Calculated properties

CsLiTaNbO6 (R3m) by DFT (PBEsol) => mean electron effective mass 1.03 electron masses
Sr$_{2}$HfSnO$_{6}$ (P4/m, No. 83) by DFT (PBEsol) (remark: doubtful) => mean electron effective mass 0.46 electron masses
Cs3ZnBr5 (I4/mcm), -4.5% biaxial strain in the (001) plane, other dimensions held by DFT (PBEsol) => mean electron effective mass 0.37 electron masses
ordered W$_{0.25}$Mo$_{0.75}$SSe (Pm, No. 6), +1% equibiaxial strain in (001) by DFT (PBE) => mean electron effective mass 0.66 electron masses
VF$_{2}$ (P4$_{2}$/mnm, No. 136), +0.5% equibiaxial strain in (001) by PBE+U => mean electron effective mass 0.53 electron masses
Si$_{2}$GeO$_{6}$ (C2, No. 5), +1.5% equibiaxial strain in (001) by DFT (PBE) => mean electron effective mass 0.54 electron masses
In$_{3}$GaAl$_{2}$N$_{6}$ (Cm, No. 8), +2.4% equibiaxial strain in (001) by DFT (PBEsol) => mean electron effective mass 0.12 electron masses
HfGe2SiO8 (Pmmm) by DFT (PBE) => mean electron effective mass 0.30 electron masses
Cd$_{3}$Be$_{3}$SSe$_{5}$ (P3m1, No. 156), -3% equibiaxial strain in (0001) by DFT (PBE) => mean electron effective mass 0.14 electron masses
ordered Cd$_{0.75}$Zn$_{0.25}$Se$_{0.5}$Te$_{0.5}$ (Cm, No. 8), uniaxially strained by -2% along [001] by GLLB-SC => mean electron effective mass 0.09 electron masses
In2GaAlS6 (P-6m2) by DFT (PBE) => mean electron effective mass 0.10 electron masses
ordered Ge$_{0.5}$Si$_{0.5}$CrSe$_{3}$ (R3, No. 146) by r2SCAN+rVV10 => mean electron effective mass 0.52 electron masses
ordered Hf$_{0.5}$Zr$_{0.5}$O$_{2}$ (Pc, No. 7), +1.5% equibiaxial strain in (010) by DFT (PBE) => mean electron effective mass 1.98 electron masses
LiSbO$_{2}$ (C2/c, No. 15) by DFT (PBE) => mean electron effective mass 0.59 electron masses
AlTaO4 (Cmc21), +2.25% biaxial strain in the (001) plane, other dimensions held by DFT (PBE) => mean electron effective mass 2.13 electron masses
InS (Pnnm, No. 58), +3.6% biaxial strain parallel to (100), zero out-of-plane strain by DFT (PBE) => mean electron effective mass 0.75 electron masses [measured: unstrained InS (orthorhombic, Pnnm): electron mass 0.4 m_e]
MgB$_{2}$TiO$_{6}$ (R$\bar{3}$, No. 148) by DFT (LDA) (remark: doubtful) => mean electron effective mass 3.58 electron masses
ordered CdS$_{0.75}$Se$_{0.25}$ (P$\bar{4}$3m, No. 215) by LDA+SOC => mean electron effective mass 0.07 electron masses
ordered CuIn$_{0.5}$Al$_{0.5}$O$_{2}$ (P$\bar{3}$m1, No. 164) by revPBE => mean electron effective mass 0.53 electron masses
HfTi3O8 (C222), -3% biaxial strain in the (001) plane by GFN1-xTB (tight binding) (remark: doubtful) => mean electron effective mass 1.12 electron masses
AgBiI$_{4}$ (Imma, No. 74), +4.5% shear, axes [100] and [001] by vdW-DF (remark: doubtful) => mean electron effective mass 0.46 electron masses
CsTlCl$_{3}$ (Fm$\bar{3}$m, No. 225) by DFT (PBE) => mean electron effective mass 0.33 electron masses
Ba2ZrHfO6 (Fm-3m) by mBJ => mean electron effective mass 0.61 electron masses
ordered Ga$_{1.5}$Al$_{0.5}$S$_{3}$ (R3, No. 146) by DFT (r2SCAN) => mean electron effective mass 0.14 electron masses
ordered Hf$_{0.4}$Zr$_{0.2}$Ti$_{0.4}$S$_{2}$, freestanding sheet, uniaxial ΔL/L$_{0}$ = -1% along the in-plane direction orthogonal to a shortest lattice vector by DFT (PBEsol) (remark: doubtful) => mean electron effective mass 0.44 electron masses
LaLuSi$_{2}$O$_{7}$ (C2, No. 5) by DFT (PBE) => mean electron effective mass 0.56 electron masses
MgLaYO$_{4}$ (I4mm, No. 107), at the lattice parameters of MgLaScO$_{4}$ by DFT (r2SCAN) => mean electron effective mass 0.53 electron masses
ordered Cd$_{0.75}$Hg$_{0.25}$S$_{0.5}$Se$_{0.5}$ (Pmm2, No. 25) by DFT (PBEsol) (remark: doubtful: the gap is so narrow that the bands may be inverted) => mean electron effective mass 0.04 electron masses
CdHgZnS$_{3}$ (P3m1, No. 156) by DFT (PBE) => mean electron effective mass 0.08 electron masses
In$_{3}$P$_{2}$As (Pmm2, No. 25) by mBJ => mean electron effective mass 0.09 electron masses
ordered Cs$_{0.5}$Rb$_{0.5}$I (P$\bar{3}$m1, No. 164) by DFT (PBEsol) => mean electron effective mass 0.33 electron masses
Cs2SiTe4 (P-1) by DFT (PBEsol) => mean electron effective mass 0.67 electron masses